Calculated properties

DFT-r2SCAN gives an In atom (with a share of the trapped electrons; neighbours O at 2.08, 2.10 and 2.36 Å; nearest metal Zn at 2.93 Å; 3.27 Å from the defect) at an O vacancy holding one H (charge -1; as H on metal; the missing O was bonded to 2 In, 1 Ga and 1 Zn; nearest metals Zn at 1.6 Å, Ga at 2.2 Å, In at 2.4 Å, Ga at 3.1 Å and In at 3.3 Å) in amorphous InGaZnO4 (remark: a learned potential made the glass; metals trap two of the electrons, and in HSE06 such forms are almost never as stable as charge +1) a defect-induced increase in the s-electron population of the atom's sphere of 0.19.
DFT-r2SCAN gives an In atom (with a share of the trapped electrons; neighbours O at 2.11, 2.11, 2.35 and 2.43 Å; nearest metal Ga at 2.74 Å; 2.82 Å from the defect) at interstitial H (charge -1; as a hydroxyl; nearest metals In at 2.5 Å, In at 2.7 Å, Zn at 2.7 Å, In at 2.8 Å and Ga at 3.0 Å) in amorphous In-Ga-Zn oxide (In:Ga:Zn = 2:1:1) (remark: a learned potential made the glass; metals trap two of the electrons, and in HSE06 such forms are almost never as stable as charge +1; includes a lasting rearrangement of the glass) a defect-induced increase in the s-electron population of the atom's sphere of 0.12.
DFT-r2SCAN predicts that an In atom (with a share of the trapped electrons; neighbours O at 2.10, 2.20, 2.23 and 2.45 Å; nearest metal In at 2.93 Å; 1.74 Å from the defect) at an O vacancy holding one H (charge -1; as H on metal; the missing O was bonded to 3 In; nearest metals In at 1.7 Å, In at 1.9 Å, In at 2.4 Å, Ga at 3.4 Å and In at 3.4 Å) in amorphous In-Ga oxide (In:Ga = 1:1) (remark: a learned potential made the glass; metals trap two of the electrons, and in HSE06 such forms are almost never as stable as charge +1) has a defect-induced increase in the s-electron population of the atom's sphere of 0.09.
DFT-r2SCAN predicts that an In atom (with a share of the trapped electrons; neighbours O at 2.10, 2.15, 2.21 and 2.53 Å; nearest metal In at 2.83 Å; 4.74 Å from the defect) at interstitial H (charge -1; as a hydroxyl; nearest metals Ga at 2.4 Å, In at 2.6 Å, In at 2.7 Å, In at 3.2 Å and In at 3.2 Å) in amorphous In-Ga-Zn oxide (In:Ga:Zn = 2:2:1) (remark: a learned potential made the glass; metals trap two of the electrons, and in HSE06 such forms are almost never as stable as charge +1; includes a lasting rearrangement of the glass) has a defect-induced increase in the s-electron population of the atom's sphere of 0.11.